Calculated properties

With r²SCAN, against HSE06's band edges, we obtain for As on Se's site in LiPb3SiSe4Cl3 (P63) a position of the defect's donor level below E_CBM of 2.14 eV, an acceptor level above the VBM of 0.93 eV, a deepest defect level measured from the nearest band edge of 0.93 eV and a classical capture barrier of 1.43 eV.

Calculations on Cu vacancy in YCuMg3S5 (Pnnm) with r²SCAN, against HSE06's band edges yield a position of the defect's donor level below E_CBM of 2.33 eV, an acceptor level above the VBM of 0.17 eV and a deepest defect level measured from the nearest band edge of 0.17 eV.

With r²SCAN, against HSE06's band edges, we obtain for Co incorporated on the Zn sublattice (Co_Zn) in spinel zinc gallium oxide a position of the defect's donor level below E_CBM of 2.43 eV and a deepest-level depth for Co of 1.97 eV.

With r²SCAN, against HSE06's band edges, we obtain for interstitial H (H_i) in KIrS2 (P-3m1) a position of the defect's donor level below E_CBM of 1.18 eV, an acceptor level above the VBM of 1.27 eV and a deepest defect level measured from the nearest band edge of 1.18 eV.

With r²SCAN, against HSE06's band edges, we obtain for a C-site vacancy (V_C) in LiBeAl3Si33C36 (Cm) a position of the defect's donor level below E_CBM of 1.32 eV, an acceptor level above the VBM of 2.19 eV and a deepest defect level measured from the nearest band edge of 1.34 eV.

With r²SCAN, against HSE06's band edges, we obtain for interstitial H (H_i) in ZrNb2O7 (C2/c) a position of the defect's donor level below E_CBM of 0.56 eV, a deepest defect level measured from the nearest band edge of 0.56 eV and a formation energy of H_i⁺ at the VBM relative to H2 gas of -2.59 eV.

Calculations on N on O's site in K2PbO2 (P-1) with r²SCAN, against HSE06's band edges yield a position of the defect's donor level below E_CBM of 2.29 eV, a deepest defect level measured from the nearest band edge of 1.09 eV and a dopant acceptor ionisation energy from the valence-band edge of 1.64 eV.

With a hydrogen-like model (on r²SCAN+rVV10's band mass), we obtain for interstitial H (H_i) in indium sesquiselenide (R3m) (remark: a hydrogen-like estimate) a position of the defect's donor level below E_CBM of 0.01 eV and a deepest defect level measured from the nearest band edge of 0.01 eV.